Task: estimate the r2SCAN meta-GGA result for GdVOSe2 (space group #12).
Answer: formation enthalpy -2.13 eV/atom

Q: What does r2SCAN+rVV10 give for Sr3CrAs3 (space group #64)?
A: The formation enthalpy is -1.10 eV/atom.

Q: What does r2SCAN meta-GGA give for BaRh12P6 (space group R-3m)?
A: The formation enthalpy is -0.77 eV/atom.

Q: What does r2SCAN meta-GGA give for SrBiRhO6 (space group P-31c)?
A: The formation enthalpy is -1.39 eV/atom.

Q: What does r2SCAN meta-GGA give for Ni2PdGe4 (space group R-3m)?
A: The formation enthalpy is -0.22 eV/atom.

Q: What does r2SCAN+rVV10 give for KHSO5·H2O (space group #15)?
A: The formation enthalpy is -1.29 eV/atom.

Task: estimate the r2SCAN meta-GGA result for Mn5C2 (space group #15).
Answer: formation enthalpy 0.00 eV/atom

Q: What does r2SCAN meta-GGA give for Pd5ZnAs (space group #123)?
A: The formation enthalpy is -0.43 eV/atom.

Task: estimate the r2SCAN+rVV10 result for Tl2RaS2 (space group R-3m).
Answer: formation enthalpy -1.16 eV/atom

Task: estimate the r2SCAN+U result for Li2V3O6 (space group #1).
Answer: formation enthalpy -2.45 eV/atom

Task: estimate the r2SCAN meta-GGA result for Ca2AuSi (space group P21/m).
Answer: formation enthalpy -0.67 eV/atom

Task: estimate the r2SCAN meta-GGA result for LaPdPtIn (space group P-6m2).
Answer: formation enthalpy -0.95 eV/atom